First-principles data

When AlInSb2 (F-43m) is calculated with GGA-PBE (remark: doubtful: it includes the strain energy of another functional's geometry), the energy relative to the P-4m2 ordering is 6.836 meV per atom.

We ran r2SCAN+rVV10 on HgCdTe2 (R3m) (remark: doubtful: it includes the strain energy of another functional's geometry) and found that its energy relative to the P-4m2 ordering is -1.168 meV per atom.

When ordered GaP0.5As0.5 (Ima2) is calculated with WC (remark: doubtful: it includes the strain energy of another functional's geometry), the energy relative to the P-4m2 ordering is 0.753 meV per atom.

We ran GGA-PBE on ordered MgS0.5Se0.5 (F-43m) and found that its energy relative to the P-4m2 ordering is 2.243 meV per atom.

When InGaSb2 (F-43m) is calculated with GGA-PBEsol (remark: doubtful: it includes the strain energy of another functional's geometry), the energy relative to the P-4m2 ordering is 5.559 meV per atom.

When TiSi3O8 (P-4m2) (Pmm2 order) is calculated with rigid-ion Morse (force field), the energy relative to the P-4m2 ordering is 0.000 meV per atom.

When ordered Ga0.5Al0.5P (R3m) is calculated with GFN1-xTB (tight binding), the energy relative to the P-4m2 ordering is 3.857 meV per atom.

We ran DFT-LDA on CuPt-type In0.5Al0.5P (remark: doubtful: it includes the strain energy of another functional's geometry) and found that its energy relative to the P-4m2 ordering is 13.56 meV per atom.